Crystal, Case, Method, Remark, Electron affinity (EA) [eV]
Sb2S3, 2D sheet, HSE, -, 4.53
GaIn3Se3S, "2D sheet, ε_biax = -0.75% in plane", r²SCAN, doubtful, 4.20